formula, symmetry, theory, shear modulus (Hill average) [GPa], Young's modulus (Hill average) [GPa], highest zone-centre vibration of the computed cell [cm⁻¹], energy of mixing from La2AsSe and La2PSe in the C2/c structure [meV/atom], Poisson's ratio (Hill average), longitudinal speed of sound in a polycrystal [km/s]
La₈AsP₃Se₄, "C2, monoclinic", PET-OMAD-S (machine-learned potential), 23.37, 62.87, 233.4, -0.143, 0.345, 4.050